Calculated properties

Si (Fd-3m), in tension along [210], other stresses relaxed | r2SCAN meta-GGA | distance between the Si-Si neighbours that the load stretches most (at 0% tensile strain): 2.356 Å | distance between the Si-Si neighbours that the load stretches most (at 1% tensile strain): 2.363 Å | distance between the Si-Si neighbours that the load stretches most (at 2.5% tensile strain): 2.375 Å | distance between the Si-Si neighbours that the load stretches most (at 5% tensile strain): 2.396 Å | distance between the Si-Si neighbours that the load stretches most (at 7.5% tensile strain): 2.420 Å | distance between the Si-Si neighbours that the load stretches most (at 10% tensile strain): 2.446 Å